{"formula": "orthorhombic NbVO₂F₆", "sg": "Amm2", "xc": "r²SCAN+rVV10", "formation energy [eV atom⁻¹]": -3.1}
{"formula": "TlScO3", "sg": "R-3", "case": "(10-14) surface", "xc": "r²SCAN", "γ_surf [J m-2]": 1.1}